Sn7Cd2 [P-43m], start: HSE06 by G0W0 from HSE06 with spin-orbit coupling → energy margin of the topological classification (G0W0) 0.61 eV, signed inversion gap at the G0W0 level (negative when bands are inverted) -2.81 eV, lasting inversion energy from one-shot GW -0.61 eV
BiBa2NaO [P4/mmm], start: HSE06 by G0W0 from HSE06 with spin-orbit coupling → energy margin of the topological classification (G0W0) 0.21 eV, signed inversion gap at the G0W0 level (negative when bands are inverted) 0.21 eV, lasting inversion energy from one-shot GW 0.21 eV
Ca3GeS [Cmcm], start: HSE06 by G0W0 from HSE06 with spin-orbit coupling → energy margin of the topological classification (G0W0) 0.23 eV, signed inversion gap at the G0W0 level (negative when bands are inverted) 0.23 eV, lasting inversion energy from one-shot GW 0.23 eV
SnCdAs [P63mc], start: HSE06 by G0W0 from HSE06 with spin-orbit coupling → energy margin of the topological classification (G0W0) 0.08 eV, signed inversion gap at the G0W0 level (negative when bands are inverted) -0.08 eV, lasting inversion energy from one-shot GW -0.08 eV